Computed values

According to r2SCAN on HSE06 geometries, a defect pair of Ga substituting for Zr and Cl substituting for O in monoclinic zirconium dioxide (charge -1, spin 1/2, on the O site with 3 Zr at a mean 2.09 Å, about C1 symmetry, nucleus: Zr with 6 O at 2.12 to 2.29 Å and 1 Cl at 2.51 Å, with the most spin) (remark: not checked against measurements; this charge is never the stable one) has a ⁹¹Zr quadrupole coupling constant CQ of -19.6 MHz.

According to HSE06, a defect pair of a native O interstitial and Zr substituting for Hf in hafnia (HfO2) in Pca2_1 (charge +1, spin 1/2, about C1 symmetry, nucleus: Zr with 8 O at 2.05 to 2.30 Å, part of the defect, 2.2 Å from the atom with the most spin) (remark: this charge is never the stable one; the electron may be partly the host's own) has a ⁹¹Zr quadrupole coupling constant CQ of 36.8 MHz, a quadrupolar asymmetry parameter ηQ of 0.51, a spin density integrated over the atom's Voronoi cell of -0.009 electrons, a s-orbital spin population in the atom's PAW sphere of -0.001 electrons, an atomic p spin population ρp (PAW sphere) of -0.001 electrons and an atomic d spin population ρd (PAW sphere) of -0.006 electrons.

According to r2SCAN on HSE06 geometries, a defect pair of Ti substituting for Hf and Al substituting for Hf in ordered Hf0.5Zr0.5O2 in Pc (polar orthorhombic phase, Hf and Zr in alternate (001) planes, charge 0, spin 1/2, about C1 symmetry, nucleus: Zr with 7 O at 2.01 to 2.28 Å, 2.25 Å from the atom with the most spin) (remark: a lower, rearranged state exists) has a ⁹¹Zr quadrupole coupling constant CQ of -34.4 MHz and a spin density integrated over the atom's Voronoi cell of -0.008 electrons.

According to DD-PBE0 on HSE06 geometries, a defect pair of Zr substituting for Y and Ca substituting for Y in cubic yttria (charge -1, spin 1/2, on the Y site with 6 O at a mean 2.28 Å and the Y site with 6 O at a mean 2.28 Å, about C1 symmetry, nucleus: Zr with 6 O at 2.14 to 2.29 Å, part of the defect and with the most spin) (remark: not checked against measurements) has a ⁹¹Zr quadrupole coupling constant CQ of -24.7 MHz.

According to HSE06, Mg on Al's site next to Zr on Al's site in alpha-Al2O3 in R-3c (charge +1, spin 1/2, about C1 symmetry, nucleus: Zr with 6 O at 1.98 to 2.18 Å, part of the defect, 4.33 Å from the atom with the most spin) has a ⁹¹Zr quadrupole coupling constant CQ of -36.6 MHz, a quadrupolar asymmetry parameter ηQ of 0.10 and a spin density integrated over the atom's Voronoi cell of 0.000 electrons.

According to HSE06, P substituting for Si in zircon-type ZrSiO4 (charge -2, spin 1/2, about C1 symmetry, nucleus: Zr with 8 O at 2.10 to 2.34 Å, 3.1 Å from the atom with the most spin) (remark: this charge is never the stable one) has a ⁹¹Zr quadrupole coupling constant CQ of 33.4 MHz, a quadrupolar asymmetry parameter ηQ of 0.80, a spin density integrated over the atom's Voronoi cell of 0.033 electrons, a s-orbital spin population in the atom's PAW sphere of 0.002 electrons and an atomic d spin population ρd (PAW sphere) of 0.027 electrons.

At the DD-PBE0 on HSE06 geometries level, a defect pair of Zr substituting for Al and Be substituting for Al in aluminum nitride (AlN) (charge +1, spin 1/2, about C1 symmetry, nucleus: Zr with 5 N at 2.02 to 2.90 Å, part of the defect, 3.79 Å from the atom with the most spin) (remark: the sign means little, as η is near 1) shows a ⁹¹Zr quadrupole coupling constant CQ of 17.0 MHz.